crystal & case & theory & cation energy change on optimisation from the neutral molecule's geometry (cation isomerises) [eV] & negative-ion energy change on relaxing from the neutral's geometry [eV] \\
\hline
gaseous Si(SiCl3) & name: (trichlorosilyl)silicon & ωB97M-V//ωB97X-D3(BJ) & -0.39 & -1.06 \\